DFT results

rhombohedral Pt<sub>3</sub>Hg<sub>2</sub>O<sub>8</sub> [R-3m] by r²SCAN => calculated band-gap energy 1.02 eV
NaTl2MnBr6 [P-1] by r²SCAN+U+rVV10 => manganese site moment 3.99 Bohr magnetons